Calculated properties

water-solvated [SbBr(OH)2(H2O)] complex, disphenoidal geometry, multiplicity 1
functional: B3LYP-D4/C-PCM with no outer waters
bond length from Sb to Br: 2.719 Å
bond length from Sb to hydroxide: 2.020 Å
bond length from Sb to water: 2.470 Å